DFT results

compound	symmetry	system	method	remark	result
Ru2TaTi3	P4/mmm, no. 123	-	DFT-r2SCAN	-	density of electronic states g(E) within roughly 0.4 eV on either side of the Fermi level 0.615 states/eV per atom
Sc3Zr5N8	R-3m	neutral Sc vacancy, 32-atom cell, from the pure elements	MACE-MPA-0 (machine-learned potential)	-	E_form 4.1 eV
Au2Pt	P-3m1, no. 164	(11-20) surface, film thickness 5.7 Å	vdW-DF2	doubtful: it includes the strain energy of another functional's geometry	surface energy γ 1.1 J m-2
Ni4Sc5Zn	P4/mmm, no. 123	(110) surface, film thickness 8.9 Å	DFT-PBEsol	-	work function 3.6 eV